DFT results

Q: What does r²SCAN give for tetragonal ZnBe(SeCN)₄ (P4̄)?
A: The optical dielectric constant calculated with r2SCAN is 3.00.

Q: What does r²SCAN give for gamma-CuI (F4̄3m)?
A: The optical dielectric constant calculated with r2SCAN is 5.60.
As measured, it has an electronic permittivity of 5.5 (optical dielectric constant).

Q: What does r²SCAN give for cubic Cs₂Pb₂O₃ (I2₁3)?
A: The optical dielectric constant calculated with r2SCAN is 4.40.

Q: What does r²SCAN give for CsBrCl2 (Pnma)?
A: The optical dielectric constant calculated with r2SCAN is 3.10.

Task: estimate the r²SCAN result for cubic K₂Pb₂O₃ (I2₁3).
Answer: optical dielectric constant calculated with r2SCAN 4.84

Task: estimate the r²SCAN result for monoclinic Tl₄BSe₂SCl (Cm).
Answer: optical dielectric constant calculated with r2SCAN 6.40

Task: estimate the r²SCAN result for Bi2WO6 (Aea2).
Answer: optical dielectric constant calculated with r2SCAN 5.67

Task: estimate the r²SCAN result for monoclinic NdTiNbO₆ (P2₁/c).
Answer: optical dielectric constant calculated with r2SCAN 5.39

Task: estimate the r²SCAN result for KLaF4 (P4/mmm).
Answer: optical dielectric constant calculated with r2SCAN 2.22

Task: estimate the r²SCAN result for hexagonal KSnAs (P6₃mc).
Answer: optical dielectric constant calculated with r2SCAN 8.75

Task: estimate the r²SCAN result for La3SbO7 (Cmcm).
Answer: optical dielectric constant calculated with r2SCAN 4.18

Task: estimate the r²SCAN result for tetragonal AgGaGeS₄ (I4̄).
Answer: optical dielectric constant calculated with r2SCAN 5.85

Task: estimate the r²SCAN result for tetragonal Li₄AgCl₅ (I4/mmm).
Answer: optical dielectric constant calculated with r2SCAN 3.17

Task: estimate the r²SCAN result for monoclinic Ba₃SnSi₂O₉ (C2/c).
Answer: optical dielectric constant calculated with r2SCAN 2.88

Task: estimate the r²SCAN result for hexagonal LiBeSb (P6₃mc).
Answer: optical dielectric constant calculated with r2SCAN 11.72

Task: estimate the r²SCAN result for triclinic CaHgB₄O₈ (P1̄).
Answer: optical dielectric constant calculated with r2SCAN 2.84

Task: estimate the r²SCAN result for Ba2SnGeO6 (Fm-3m).
Answer: optical dielectric constant calculated with r2SCAN 4.82

Q: What does r²SCAN give for orthorhombic LiGe₂N₃ (Cmc2₁)?
A: The optical dielectric constant calculated with r2SCAN is 4.79.

Q: What does r²SCAN give for tetragonal AgReO₄ (I4₁/a)?
A: The optical dielectric constant calculated with r2SCAN is 4.27.

Task: estimate the r²SCAN result for AgP2 (P21/c).
Answer: optical dielectric constant calculated with r2SCAN 12.43

Task: estimate the r²SCAN result for NaAlSe2 (Pna21).
Answer: optical dielectric constant calculated with r2SCAN 4.24

Q: What does r²SCAN give for KNa(IO3)2 (P21/c)?
A: The optical dielectric constant calculated with r2SCAN is 2.93.

Q: What does r²SCAN give for CsNbB2O6 (Cm)?
A: The optical dielectric constant calculated with r2SCAN is 3.22.

Task: estimate the r²SCAN result for BeScON (P3m1).
Answer: optical dielectric constant calculated with r2SCAN 5.22